Q: What does ωB97X-D3(BJ) give for gaseous SiF2(OiPr)⁻ (singlet, anion of: difluoro(isopropoxo)silicon)?
A: The zero-point energy is 2.817 eV.

Q: What does r2SCAN+rVV10 give for Si on Hf's site in free-standing monolayer 1T-HfS2 (remark: a lower bound, as the guest's own compounds aren't counted; not checked against measurements)?
A: The formation energy when neutral (Hf-rich, with Si from diamond-structure Si) is 4.32 eV and the formation energy when neutral (S-rich, with Si from diamond-structure Si) is -0.89 eV.

Q: What does r2SCAN+rVV10 give for Ru lattice-matched in-plane to an Cu(111) substrate (remark: this method missed its lab check on wetting)?
A: The energy per atom to add monolayer 1 from the unstrained bulk metal (negative if it wets) is 0.94 eV, the energy per atom to add monolayer 2 from the unstrained bulk metal is 0.29 eV, the energy per atom to add monolayer 3 from the unstrained bulk metal is 0.38 eV, the change in surface energy from the first monolayer, against the bulk metal is 2.73 J/m², the binding energy per atom of the first monolayer against free atoms (positive if bound) is 5.73 eV and the energy per atom to bury the first monolayer under the substrate's top layer is -0.06 eV.

Q: What does HSE06 on r2SCAN geometries give for an O atom (bonded to 3 In and 1 Zn; 3.33 Å from the defect) at interstitial H (charge -1; as a hydroxyl; nearest metals Zn at 2.5 Å, Ga at 2.7 Å, Zn at 2.7 Å, In at 2.8 Å and Zn at 2.8 Å) in amorphous-phase InGaZnO₄ (remark: such values missed their lab check; a learned potential made the glass; metals trap two of the electrons, and in HSE06 such forms are almost never as stable as charge +1; includes a lasting rearrangement of the glass)?
A: The quadrupole coupling C_Q of ¹⁷O is 2.72 MHz.

Q: What does RPBE on rescaled rev-vdW-DF2 geometries give for W(110) with one W atom 2.2 Å below the surface replaced by Si (remark: the same calculation in rev-vdW-DF2 missed its lab check on pure metals)?
A: The substitution energy (Si taken from solid Si, W returned to solid W) is 0.65 eV and the segregation energy (from the like site 4.4 Å deep, negative if this site is favored) is 0.14 eV.

Q: What does r2SCAN+rVV10//rev-vdW-DF2 give for CH₂C(O)CH₂O(ads) → CH₂C(O)CHO(ads) + H(ads) on the Cu(111) surface (remark: not checked against measurements)?
A: The reaction energy (each species adsorbed separately) is 0.51 eV.

Q: What does LAK on r2SCAN geometries give for an O atom (bonded to 3 Ga; 2.73 Å from the defect) at an O vacancy holding one H (charge +1; as H on metal; the missing O was bonded to 4 Ga; nearest metals Ga at 1.8 Å, Ga at 2.0 Å, Ga at 2.2 Å, Ga at 2.2 Å and Ga at 3.3 Å) in amorphous In-Ga oxide (In:Ga = 1:2) (remark: such values missed their lab check; a learned potential made the glass)?
A: The quadrupole coupling C_Q of ¹⁷O is 6.35 MHz.

Q: What does r2SCAN meta-GGA give for Zr on Hf's site next to interstitial O in monoclinic HfO2 [P21/c] (charge +2, C1 symmetry, atom: the defect's O, with 2 O and 2 Hf as neighbours)?
A: The single-atom (Einstein) wavenumber (stiffest axis, with all other atoms held) is 629 cm-1, the single-atom (Einstein) wavenumber (middle axis, with all other atoms held) is 488 cm-1 and the single-atom (Einstein) wavenumber (softest axis, with all other atoms held) is 347 cm-1.

Q: What does r2SCAN meta-GGA give for one additional Cl atom incorporated in an amorphous TaN matrix (in one cell, at the most stable site, with nearby atoms Ta 2.37, Ta 2.46, Ta 2.55, N 2.64, N 2.68 Å away) (remark: a most stable site has a host atom moved to another place, and a lower one may have been missed; a learned potential made the glass)?
A: The Bader charge of Cl is -0.68 e, the rough partial volume of Cl is 18.8 Å³ and the largest displacement of a host atom (one of N) is 2.18 Å.

Task: estimate the HSE06 on r2SCAN+rVV10 geometries result for a free-standing (010) film of 6 cation layers cut from monoclinic (P21/c) ZrO2 (at -1.5% biaxial strain, bare) (remark: this method missed its lab check; the k-mesh can miss a band edge).
Answer: ionisation energy (from the bulk band edge, mean of both faces) 9.01 eV

Q: What does r2SCAN meta-GGA give for the point defect Al_La in A-La₂O₃ (ground-state configuration in each charge state) (remark: the supercell may bias an open shell's anisotropy; not checked against measurements)?
A: The lowest principal value of the elastic dipole (positive if it expands the crystal) (charge +1, Fermi level at the valence band top) is -12.2 eV, the middle principal value of the elastic dipole (positive if it expands the crystal) (charge +1, Fermi level at the valence band top) is -10.1 eV and the highest principal value of the elastic dipole (positive if it expands the crystal) (charge +1, Fermi level at the valence band top) is 1.9 eV.

Q: What does HSE06 on r2SCAN+rVV10 geometries give for polar o-Hf₀.₅Zr₀.₅O₂ with 6.25% of the cations replaced by Sc and 1.56% of the O sites left vacant as compensation (epitaxial constraint: polar phase (111), biaxial strain -3%, orientation of lowest energy for this phase, 1 SQS, Hf₁₅Zr₁₅Sc₂O₆₃) (remark: not checked against measurements)?
A: The theoretical band gap (counting any defect levels) is 5.00 eV.